Crystal, Space group, Theory, Calculated direct QP gap (G₀W₀+SOC) [eV], "Calculated Eg,dir − Eg (G0W0+SOC) [eV]"
Cs2HgSnTe4, I-42m, G0W0 from r2SCAN (with r2SCAN's spin-orbit coupling added), 2.08, 0.59